Simulation summary

Task: estimate the rVV10 result for AlGa4InN6 (space group Cmm2, No. 35) (remark: doubtful: the cell and its end members may not have kept one structure).
Answer: energy of mixing from AlGa2N3 and InGa2N3 in the Fmm2 structure 53.98 meV/atom